DFT results

ScBiSb2Se2Te4 (Pm), +1% (010) biaxial strain
functional: vdW-DF-C09
calculated smallest direct gap: 0.718 eV